When HfZrZnIn (I4/mmm) is calculated with r²SCAN, the mean density of states in a window of roughly ±0.4 eV centred on EF is 0.744 states/eV per atom, the maximum phonon frequency at Γ (simulation cell) is 205.5 1/cm and the enthalpy of mixing ΔH_mix from the P4/mmm end members Zr2ZnIn and Hf2ZnIn is -2.924 meV per atom.